## FePuF₆ (space group P1̄, No. 2)
r2SCAN+U results
sizes of spin moments (with spin-orbit coupling, Fe): 4.04 μB
sizes of spin moments (with spin-orbit coupling, Pu): 4.18 μB
net spin moment (with spin-orbit coupling): 0.14 μB per formula unit

## Rb₂EuI₄ (space group Pbam, No. 55)
r2SCAN+rVV10 results
sizes of spin moments (with spin-orbit coupling, Eu): 6.91 μB
net spin moment (with spin-orbit coupling): 6.98 μB per formula unit

## Cs₂KAm₂Si₄O₁₄ (space group Cmmm, No. 65)
r2SCAN results
sizes of spin moments (with spin-orbit coupling, Am): 4.01 μB
net spin moment (with spin-orbit coupling): 8.66 μB per formula unit

## PaHSI (space group R3m, No. 160)
r2SCAN+rVV10 results
sizes of spin moments (with spin-orbit coupling, Pa): 0.68 μB
net spin moment (with spin-orbit coupling): 0.94 μB per formula unit